First-principles data

[DFT-PBEsol] Rb2ZrClI2Br3 (space group Fmm2, orthorhombic) (remark: doubtful): electron band mass = 1.21 mₑ
[BLYP+U] Be3PbS3Se (space group P3m1, trigonal) (remark: doubtful: the gap is so narrow that the bands may be inverted): electron band mass = 0.97 mₑ